Simulation summary

At the RPBE//rev-vdW-DF2 level, adsorbed H₂O + adsorbed Cl → adsorbed HCl + adsorbed OH on Al-terminated θ-CuAl₂(001) (remark: not checked against measurements) shows a reaction energy (each species adsorbed separately) of 0.50 eV.